Calculated properties

formula & symmetry & method & remark & magnetic moment [Bohr magnetons per atom] \\
\hline
PdNbO4 & Imm2 & r2SCAN & the magnetic order is undecided & 0.17 \\
CaNi2H2 & I4/mmm & r2SCAN & the magnetic order is undecided & 0.23 \\
Pt2SeO5 & P-1 & r2SCAN+rVV10 & - & 0.00 \\
GaGeF7 & Imma & r2SCAN+rVV10 & - & 0.00 \\